r2SCAN+rVV10 predicts that the reaction SiH3(NSi2H6) → SiH2(NSi2H6)* + H* on bare TiN(100) (1.16 nm² cell) has a Bader atomic charge of the Ti atom taking part in the reaction, at the transition state of 1.82 e, a Bader atomic charge of the Si atom taking part in the reaction, at the transition state of 1.76 e and a Bader atomic charge of the H atom taking part in the reaction, at the transition state of -0.49 e.